DFT results

Crystal; Space group; Case; experimental value; Theory; Remark; Result
pseudobrookite-type MgO₅Ti₂; -; (001) facet, 10.1 Å slab; -; rev-vdW-DF2; doubtful: it includes the strain energy of another functional's geometry; surface energy 1.34 J/m^2
monoclinic Ge₂Sb₂Te₅; Cm, #8; (010) facet, 12.0 Å slab; -; WC; -; E_vac − E_CBM 4.01 eV
triclinic In₄N₂PSb; P1, #1; -; -; r2SCAN+D3(BJ); -; N(E) within ~0.4 eV of EF 0.174 states/eV per atom
tetragonal CaMo₂O₈Pb; I-4, #82; neutral H interstitial, supercell size: 24 atoms; -; DFT-r2SCAN; -; largest displacement of a host atom 0.540 Å
orthorhombic Ge₂NiPd; Pmn2₁, #31; -; -; DFT-r2SCAN; -; V/N 14.8 Å3/atom
orthorhombic N₃ScTi₂; Immm, #71; -; -; BLYP; -; N(E) within ~0.4 eV of EF 0.365 states/eV per atom
tetradymite-type Sb₂SeTe₂; R-3m, #166; two-dimensional structure, 2-layer; -; PET-OMat-S+D3(BJ) (machine-learned potential); -; cleavage energy 0.40 J/m^2
BiSb₃Se₂Te₄; -; two-dimensional structure; -; TPSS; -; E_vac − E_CBM 4.40 eV
CoNiAl; P3m1; -; -; EAM (force field); -; lowest ω_opt(Γ) (< 0 if imaginary) 135.4 1/cm
R-Nb₂O₅; -; (100) facet, 12.9 Å slab; Nb2O5 (phase not stated): electron affinity 4.25 eV; DFT-PBEsol; -; E_vac − E_CBM 4.43 eV
triclinic GeMg₄N₈Si₂Sn; P1, #1; neutral antisite Ge on the Si sublattice (site 1 of 2), supercell size: 32 atoms; -; DFT-PBEsol; -; "average outward displacement of the defect's nearest neighbors 0.097 Å; largest displacement of a host atom 0.110 Å"
Sc2InAl3N6; P31m; (10-10) surface, 4.9 Å film; -; DFT-PBE; -; calculated min. direct gap 1.619 eV
rhombohedral BiInSnTe₄; R3m, #160; two-dimensional structure, 2-layer; -; DFT (LDA); -; cleavage energy 0.38 J/m^2
Na3AgF4; Pm-3m; -; -; PET-MAD-S 1.6 (machine-learned potential); -; "arithmetic mean of the Voigt and Reuss shear moduli 22.06 GPa; Hill-averaged Young's modulus 58.40 GPa; highest Γ-point phonon frequency of the simulation cell 317.0 1/cm; E_mix (ref. AgF and NaF, both Fm-3m) 32.43 meV per atom; Poisson's ratio from the Hill-averaged bulk and shear moduli 0.324; longitudinal sound velocity vl (polycrystalline) 4.628 km s⁻¹"
orthorhombic Ba₃S₆Sc₂; Fmmm, #69; La-for-Ba substitution (13-fold site), 1-in-9 replacement; -; MACE-MPA-0+D3(BJ) (machine-learned potential); -; energy of substitution 0.08 eV
orthorhombic PbSSnTe; Pmmn, #59; (100) facet, 8.7 Å slab; -; DFT-r2SCAN; -; VBM depth below vacuum 4.29 eV
orthorhombic MgN₂Si; -; (100) facet, 5.3 Å slab; -; PET-OMAD-S (machine-learned potential); -; surface energy 1.83 J/m^2
rhombohedral ordered Ga₀.₈Al₀.₂Sb; R3m, #160; (11-20) facet, 8.7 Å slab; -; DFT-PBE; -; VBM depth below vacuum 4.55 eV
ZrN; P63/mmc; -; -; DFT-PBEsol; -; N(E) within ~0.2 eV of EF 0.374 states/eV per atom
MnP-type PdSi; -; Sb-for-Si substitution, 1-in-16 replacement; -; DFT (LDA); doubtful: it includes the strain energy of another functional's geometry; energy of substitution 1.21 eV
tetragonal BiGa; P4/nmm, #129; -; -; LDA (VWN); -; "N(E) within ~0.2 eV of EF 0.329 states/eV per atom; average band velocity magnitude at EF 6.367 10⁵ m/s"
MnBi; P63/mmc; (10-10) surface, 7.3 Å film; -; DFT-PBEsol; doubtful; degree of spin polarisation around EF -10.76 %
trigonal ordered Ga₀.₆₂₅Al₀.₃₇₅N; P3m1, #156; Ge-for-Ga substitution (site 2 of 5), 1-in-15 replacement; -; PET-OMat-S (machine-learned potential); -; energy of substitution 1.15 eV
CaH2; Fm-3m; (110) surface, 5.7 Å film; -; DFT-HSE06; -; VBM depth below vacuum 3.71 eV
monoclinic Co₂Cu; C2/m, #12; -; -; RPBE; doubtful: it includes the strain energy of another functional's geometry; enthalpy of formation 0.14 eV/atom
tetragonal GeHf₂O₈Si; I-4, #82; Zr-for-Hf substitution (site 2 of 2), 1-in-4 replacement; -; HSE06@PBE; -; "calculated largest spacing between adjacent energy levels near the Fermi level 6.187 eV; calculated ε(lowest unoccupied) − ε(highest occupied) 6.187 eV"
rhombohedral ordered Mg₀.₅Hg₀.₅Te; R3m, #160; Ag-for-Mg substitution, 1-in-7 replacement; -; PBEsol+D3(BJ); -; calculated ε(lowest unoccupied) − ε(highest occupied) 0.000 eV
cubic Ag₃Pb; Fm-3m, #225; -; -; DFT-PBEsol; -; "N(E) within ~0.4 eV of EF 0.230 states/eV per atom; highest Γ-point phonon frequency of the simulation cell 118.9 1/cm"
OTl₂; -; N-for-O substitution in a sheet, 1-in-12 replacement; -; DFT (LDA); -; VBM depth below vacuum 4.70 eV
CaI2; Pnnm; (001) surface, 6.8 Å film; -; DFT-r2SCAN; -; "mean distance to the closest neighbouring atom 3.040 Å; slab thickness between the outermost nuclei 4.764 Å; minimum nearest-neighbour distance 3.029 Å"
InGaSe2; -; Pb substituting for In in a sheet, 1 in 8; -; r2SCAN+rVV10; -; "net spin magnetic moment per cell 1 Bohr magnetons; largest single-site spin moment (m_max) 0.145 Bohr magnetons"
tetragonal ordered In₀.₅Al₀.₅N; I-42d, #122; (110) facet, 5.0 Å slab; -; DFT-PBEsol; -; VBM depth below vacuum 5.08 eV